DFT results

The N-H pair (N_As–H_i) in zinc blende gallium arsenide in F-43m, #216 (net magnetization 0 μB (q = +1), 1 μB (q = 0)) was studied in r2SCAN, where its mass-weighted structural difference ΔQ = (Σ m_i ΔR_i²)^½ between charge states +1 and 0 equals 3.91 amu^½ Å and its maximum atomic displacement between charge states +1 and 0 equals 0.43 angstrom.
the surface reaction CH3CH2CH2_ads → CH3CHCH2_ads + H_ads on C54-type TiSi2(131) terminated by both Si and Ti atoms (axis convention a < b < c) was studied in harmonic transition-state theory on optB88-vdW//rev-vdW-DF2 (remark: the same calculation in rev-vdW-DF2 missed its lab check on barriers), where its decadic logarithm of the forward rate coefficient in s⁻¹ at 200 °C equals 8.4, its decadic logarithm of the forward rate coefficient in s⁻¹ at 300 °C equals 9.4, its decadic logarithm of the forward rate coefficient in s⁻¹ at 400 °C equals 10.2 and its common logarithm of the rate constant of the back reaction in s⁻¹ per site, at 300 °C and unit coverages equals 10.5.